HSE06 on r2SCAN geometries run on reduced-density amorphous InGaZnO4 (ρ = 4.75 g cm⁻³), O atom (bonded to 2 In and 1 Zn at 1.90 to 2.10 Å), quenched structure 6, no defects (remark: such values missed their lab check; a learned potential made the glass) finished: C_Q (e²qQ/h) of ¹⁷O = 5.15 MHz